Simulation summary

r2SCAN+rVV10 predicts that EtNH2 adsorbed on hydroxylated α-Al2O3(0001), with 15.3 bridging OH per nm² (coverage 0.73 per nm², intact) (remark: not checked against measurements) has an Ead (negative values indicate attraction to the surface) of -0.63 eV.

ωB97M-V//r2SCAN+rVV10 predicts that XeF2 on fluorinated monoclinic HfO2(-111) with 18.3 F/nm² (adsorbed without dissociation, 0.76/nm²) (remark: not checked against measurements; the surface is metastable, as it has a lower form; a bond of the surface opens) has an Ead (negative values indicate attraction to the surface) of -1.08 eV.

ωB97M-V//r2SCAN+rVV10 gives pyrrolidine adsorbed on α-cristobalite SiO2(101) with 4.9 single silanols per nm² (adsorbed without dissociation, 0.61/nm²) (remark: the same calculation in r2SCAN+rVV10 missed its lab check) an Ead (negative values indicate attraction to the surface) of -0.92 eV.

optB88-vdW//rev-vdW-DF2 predicts that CH3CH(CH3)CH3 adsorbate on the silicon-terminated (112) face of tetragonal-phase WSi2 (remark: the same calculation in rev-vdW-DF2 missed its lab check) has an adsorption energy, with more negative values meaning stronger binding of -0.50 eV and an energy of formation from CH4(g) and H2(g) of 1.40 eV.

RPBE//rev-vdW-DF2 predicts that O2 adsorbed on Ru(0001) precovered with 1.3 PhEt per nm² (1.59 nm² cell, PhEt: ethylbenzene) (remark: the same calculation in rev-vdW-DF2 missed its lab check on clean surfaces; an adsorbed state may be short-lived) has an adsorption energy, with more negative values meaning stronger binding of -1.27 eV.

RPBE-D3//r2SCAN+rVV10 gives butanal adsorbed on Si(100)-(2×1), with one H on each dimer atom (coverage 0.85 per nm², intact) (remark: not checked against measurements; at best metastable, as a reacted form is lower in r2SCAN+rVV10) an Ead (negative values indicate attraction to the surface) of -0.29 eV.

vdW-DF2 gives Ru(acac)3 adsorbed on Mo(110), with half a layer of O in threefold hollows (2×1) (adsorbed without dissociation, 0.55/nm²) (remark: not checked against measurements; partly dissociated, with a bond stretched by over 18%) an Ead (negative values indicate attraction to the surface) of -1.37 eV.

RPBE-D3//r2SCAN+rVV10 predicts that adsorption system of GeH4 on hydroxylated TiO2(001) (anatase), 4.7 terminal OH nm^-2 (adsorbed without dissociation, 0.78/nm²) (remark: not checked against measurements; the real surface's reconstruction is left out) has an Ead (negative values indicate attraction to the surface) of -0.33 eV.

r2SCAN+rVV10 gives W(CO)6 on clean Rh(111) (adsorbed without dissociation, 1.01/nm²) (remark: this method missed its lab check; at best metastable, as a reacted form is lower in r2SCAN+rVV10) an Ead (negative values indicate attraction to the surface) of -0.64 eV.

RPA+rSE@PBEsol//r2SCAN+rVV10 gives NH3 on amorphous Si3N4 (4.3 NH2 and 4.3 NH per nm²) (adsorbed without dissociation, 0.86/nm²) (remark: not checked against measurements; one small patch, and a learned potential made the glass; the surface is metastable, as it has a lower form) an Ead (negative values indicate attraction to the surface) of -0.59 eV.

ωB97M-V//r2SCAN+rVV10 gives SiH2(NEt2)2 adsorbed on bare monoclinic ZrO2(-111) (adsorbed without dissociation, 0.75/nm²) (remark: not checked against measurements) an Ead (negative values indicate attraction to the surface) of -2.18 eV.

r2SCAN+rVV10//rev-vdW-DF2 gives adsorbed CH4 on Ni(111) (remark: the same calculation in rev-vdW-DF2 missed its lab check) an adsorption energy, with more negative values meaning stronger binding of -0.16 eV.

rev-vdW-DF2//r2SCAN+rVV10 gives 1,3-dimethylimidazol-2-ylidene adsorbed on Si0.5Ge0.5(100)-(2×1), with one H on each dimer atom (adsorbed without dissociation, 0.82/nm²) (remark: not checked against measurements; one random arrangement of the alloy; at best metastable, as a reacted form is lower in r2SCAN+rVV10; a bond of the surface opens) an Ead (negative values indicate attraction to the surface) of -0.78 eV.